1. β-Si3N4 (0001) facet functionalized with NH2 at 6.0/nm² and NH at 6.0/nm², surface N atom (bonded to Si, and to Mo of the adsorbate; accepting an H bond from N; 0.1 Å below the adsorbate-free surface's top heavy atom) beside the adsorbed product of the step N-H* + MoF6 → N-MoF5* + HF, coverage 0.67 per nm²: r²SCAN on r²SCAN+rVV10 geometries (remark: the product may have lower forms; less sure, as electrons probably drifted into a level that the hole pulls down) net Bader charge of the core-ionized nitrogen atom, core-hole charge included -1.25 e